First-principles data

With RPBE//rev-vdW-DF2, we obtain for the reaction Ru(acac)2(CO)* → Ru(acac)(CO)* + acac* on Ru(0001) (acac: acetylacetonate) an activation barrier from the adsorbed reactant of 0.22 eV. With transition-state theory on optB88-vdW//r2SCAN+rVV10, we obtain for the reaction Ru(dmbd)(CO)3 → Ru(CO)3* + dmbd* (Ru(dmbd)(CO)3 = tricarbonyl(2,3-dimethylbutadiene)ruthenium) at a full inhibitor layer of butylphosphonic acid (bound by BuPO3H2 → PC4H10O3* + ½ H2; 5.6 per nm²) on bare TiN(100) (1.78 nm² cell, gas at 10 Pa) (remark: not checked against measurements; a structure isn't fully relaxed; a surface atom is drawn up, over an unknown barrier; from a constrained structure, not a true saddle; its electronic state is in doubt; the final products' energy is unknown; the inhibitors move aside, over an unknown barrier; with estimated vibrations) a log10 of the net rate per site in s⁻¹, ignoring competing reactions (150 °C) of -111.1, a log10 of the net rate per site in s⁻¹, ignoring competing reactions (250 °C) of -90.5 and a log10 of the net rate per site in s⁻¹, ignoring competing reactions (350 °C) of -76.5. Calculations on a regular In-O bond near the interface of amorphous SiO2 on amorphous InGaZnO4 (model 2) (0.4 Å into the amorphous SiO2 from interface 1, total charge 0, reaction: In-O + NH3 → In-NH2 + H-O) with HSE06 (remark: one path at one site in one model; the bonds that change differ from those named; may include a change elsewhere in the stack; not checked against measurements) yield a forward barrier of 2.96 eV, a reverse barrier of 0.15 eV and a reaction energy (final less initial state) of 2.81 eV. Calculations on the reaction Co(Me-amd)2(g) → Co(s) + 2 CH3CN(g) + C2H4(g) + 2 HCN(g) + 3 H2(g) (Me-amd: N,N'-dimethylacetamidinate) with rev-vdW-DF2 (remark: this method missed its lab check, putting depositions too far uphill) yield an electronic reaction energy of 4.94 eV, a reaction free energy with each gas at 1 bar (200 °C) of -0.68 eV, a reaction free energy with each gas at 1 bar (300 °C) of -1.65 eV and a reaction free energy with each gas at 1 bar (400 °C) of -2.61 eV. With r2SCAN-D4/SMD//B3LYP-D4, we obtain for Si–N bond cleavage in Si(NH2)F2-NH2 (silicon nitride cluster model) via acid hydrolysis with aqueous H3O⁺ (3 additional explicit H₂O, etchant at 1 mol L⁻¹, alternative pathway (associative) rather than the lowest found) (remark: this method missed its lab check; rough, as a constrained structure stands in for a saddle; ωB97M-V's Si-N barriers are far below those from measured etch rates) a Gibbs energy barrier at 25 °C (largest rise from the reactants or any minimum reached first) of 70.8 kJ/mol. Calculations on the first transition state in the aqueous cleavage of the Si-H bond of Si-H at a corner of a ten-atom cage cut from silicon and capped with H, as on a (111) face (a cluster model of silicon) by F⁻ (3 further explicit waters, etchant at 1 mol/L, associative path; at this point: Si-F forms) with ωB97M-V/SMD//B3LYP-D4 yield a Si-H Wiberg bond order (bond to the leaving group) of 0.92, an intrinsic atomic orbital charge on the central Si of 0.28 e, an intrinsic atomic orbital charge on the leaving H of -0.12 e and a Si-F Wiberg bond order (forming bond) of 0.18. Calculations on an O atom (bonded to 1 In and 2 Zn; to 1 In and 3 Zn without the defect; 1.69 Å from the defect) at interstitial H (charge -1; as a hydroxyl; nearest metals Ga at 2.4 Å, In at 2.5 Å, Zn at 2.7 Å, In at 2.9 Å and In at 3.0 Å) in amorphous InGaZnO4 of low density (4.75 g/cm³) with r2SCAN (remark: such values missed their lab check; a learned potential made the glass; metals trap two of the electrons, and in HSE06 such forms are almost never as stable as charge +1) yield a quadrupole coupling C_Q of ¹⁷O of 3.14 MHz and a field-gradient asymmetry η of 0.29. With r2SCAN, we obtain for an O atom (bonded to 2 In and 1 Ga; 1.81 Å from the defect) at interstitial H (charge +1; as a hydroxyl; nearest metals Ga at 2.5 Å, In at 2.5 Å, In at 2.5 Å, Zn at 2.7 Å and In at 3.3 Å) in a-InGaZnO (In:Ga:Zn = 4:1:1) (remark: not checked against measurements; a learned potential made the glass; without the cell's charged background, about 0.2 eV higher per unit of positive charge; with the core hole its sign may differ) an initial-state O 1s binding-energy shift (relative to its element's mean in the defect-free film) of 0.34 eV and an initial-state O 1s binding-energy shift (relative to the same atom without the defect) of 0.37 eV. With PBEsol (partly with r2SCAN force constants) + T-matrix and Boltzmann transport, we obtain for S_O in wurtzite beryllia (charge q = 0, n_def = 1×10²⁰ cm⁻³) (remark: the same calculation in r2SCAN missed its lab check) a mean phonon-defect scattering rate from the mass change alone (3 THz) of 0.19 ns⁻¹, a mean phonon-defect scattering rate from the mass change alone (4 THz) of 0.67 ns⁻¹, a mean phonon-defect scattering rate from the mass change alone (6 THz) of 5.1 ns⁻¹, a mean phonon-defect scattering rate from the mass change alone (8 THz) of 31 ns⁻¹, a mean phonon-defect scattering rate from the mass change alone (12 THz) of 38 ns⁻¹ and a mean phonon-defect scattering rate from the mass change alone (16 THz) of 45 ns⁻¹. Calculations on a free-standing (0001) film of 4 cation layers cut from layered hexagonal (P63/mmc) GaN (hkl relative to a 3.3 Å × 3.3 Å × 4.7 Å cell, unpassivated) with r2SCAN+rVV10 (remark: not checked against measurements) yield a surface energy (mean of both faces) of 0.6 J/m², an energy relative to the bulk wurtzite (P63mc) phase of 680.3 meV per cation, an energy of the crystal that it was cut from relative to the bulk wurtzite (P63mc) phase of 491.3 meV per cation and a magnitude of the difference between its faces' vacuum levels of 0.03 eV. Calculations on adsorbed SiH3N(CH3)2 on the Ru/Si-terminated (110) surface of CsCl-type RuSi with detailed balance with unit sticking on optB88-vdW//rev-vdW-DF2 (remark: the same calculation in rev-vdW-DF2 missed its lab check on binding energies) yield a log10 of the desorption rate constant in s⁻¹ (200 °C) of -1.3, a log10 of the desorption rate constant in s⁻¹ (300 °C) of 2.2 and a log10 of the desorption rate constant in s⁻¹ (400 °C) of 4.6. Calculations on MoO2Cl2 adsorbed on a full inhibitor layer of butanethiol (bound by BuSH → C4H9S* + ½ H2; 6.1 per nm²), less one molecule per cell, on clean copper (111) surface (1.48 nm² supercell) with rev-vdW-DF2//r2SCAN+rVV10 (remark: not checked against measurements; the inhibitors move aside, over an unknown barrier) yield a molecular adsorption energy (negative if bound) of -0.79 eV.